crystal, system, theory, defect formation energy [eV]
ScInSb2Te6, "neutral tellurium-site vacancy (VTe) (site 6 of 6) in a sheet, 20-atom simulation cell, with respect to the elemental phases", PET-OMAD-S (machine-learned potential), 1.18